Simulation summary

Task: estimate the DFT-r2SCAN result for PtAu2Zn7 (P3m1).
Answer: mean atomic volume 16.6 Å^3/atom

Q: What does DFT-r2SCAN give for Rh2Ir3Pt2 (Cmmm)?
A: The NN Pt–Pt separation is 2.62 Å, the closest Rh–Ir contact distance is 2.66 Å and the NN Ir–Ir separation is 2.67 Å.

Q: What does DFT-r2SCAN give for YRh7 (Fm-3m)?
A: The interband imaginary permittivity ε″ at 3 eV is 12 and the interband imaginary permittivity ε″ at 5 eV is 9.0.

Task: estimate the DFT-r2SCAN result for monoclinic RuCa3C4 (C2/m).
Answer: mean Bader basin volume V_Bader of Ca 13.3 Å^3, mean Bader basin volume V_Bader of Ru 23.7 Å^3 and mean Bader basin volume V_Bader of C 15.9 Å^3

Task: estimate the DFT-HSE06 result for Bi2HgF12 (P-1).
Answer: calculated E_g (direct) 3.54 eV, calculated band gap including spin-orbit coupling 3.43 eV and calculated SOC-corrected minimum direct gap 3.43 eV

Task: estimate the DFT-r2SCAN result for tetragonal Nb2AcRbO7 (P4/mmm).
Answer: m*_DOS (electrons) 1.6 mₑ, conduction-band effective DOS at 300 K 5.1e+19 per cm³, gap to the next-higher conduction band 0.02 eV, effective hole mass 2.2 mₑ, hole DOS mass m_dh 5.2 mₑ and 300 K effective density of valence-band states N_V 3e+20 per cm³

Q: What does r2SCAN+SOC give for Ca5P8 (C2/m)?
A: The valence-band spin-splitting energy is 0.00 meV, the linear-in-k valence-band spin-splitting parameter is 0.00 eV Å, the conduction-electron spin splitting is 0.00 meV and the spin-splitting coefficient α for conduction electrons is 0.00 eV Å.

Q: What does r2SCAN+rVV10 give for tetragonal ReCs2I2Cl4 (I4/mmm)?
A: The Curie–Weiss θ is -65 K.